DFT results

ordered KC$_2$N$_2$I$_{0.5}$Br$_{0.5}$ (space group C2/m, No. 12)
functional: SCAN
remark: doubtful: it includes the strain energy of another functional's geometry
formation energy: 0.0 eV atom⁻¹

ScTi3Co2Ni6 (space group Cm)
functional: SevenNet-l3i5 (machine-learned potential)
formation energy: -0.4 eV atom⁻¹

Ir$_5$Ta (010) (space group Cmmm, No. 65), 17.4 Å thick film
functional: vdW-DF-cx
calculated band gap: 0.0 eV

PbLaSbO$_6$ (space group P312, No. 149), $\mathrm{Cu_{i}}^{×}$, 27-site supercell, all Δμ = 0 relative to the elemental phases
functional: r2SCAN+rVV10
remark: doubtful: it includes the strain energy of another functional's geometry
ΔE$_f$: 1.6 eV

ordered Sn$_{0.125}$Ge$_{0.125}$Si$_{0.75}$ (space group Amm2, No. 38)
functional: GFN1-xTB (tight binding)
calculated energy gap between occupied and unoccupied states: 0.000 eV

ZnFeLa$_2$O$_6$ (space group R$\bar{3}$, No. 148), $\mathrm{v_{O}}^{×}$, cell size N$_{atoms}$ = 40
functional: r2SCAN+rVV10
density of electronic states g(E) within roughly 0.4 eV on either side of the Fermi level: 0.090 states/eV per atom
spin polarization P close to the Fermi level: 81.20 %
total spin moment m$_s$ of the cell: 18 Bohr magnetons
maximum local spin moment: 3.815 Bohr magnetons

K2CdGeSe3S (space group Cm)
functional: r²SCAN
effective mass of electrons: 0.52 m_0

GaTi$_6$C (11$\bar{2}$0) (space group R$\bar{3}$, No. 148), 3.9 Å thick film
functional: GGA-PBEsol
surface formation energy: 2.1 J/m2

ordered Hf$_{0.5}$Ti$_{1.5}$Ge (space group Fmm2, No. 42)
functional: PET-OMAD-S (machine-learned potential)
mean atomic volume: 17 Å³ per atom

Ta2Cr3Fe (space group R-3m)
functional: DFT-LDA
density of electronic states g(E) within roughly 0.4 eV on either side of the Fermi level: 1.309 states/eV per atom
spin polarization P close to the Fermi level: 4.46 %
maximum local spin moment: 0.667 Bohr magnetons

TlAlF4 (space group C2/c), neutral Al vacancy, 24-atom cell, from the pure elements
functional: DFT-LDA
remark: doubtful: it includes the strain energy of another functional's geometry
ΔE$_f$: 12.2 eV

RhLiNa$_2$H$_6$ (space group P$\bar{3}$m1, No. 164)
functional: r2SCAN+rVV10
calculated largest E$_g$ near the Fermi energy: 3.265 eV
calculated energy gap between occupied and unoccupied states: 3.265 eV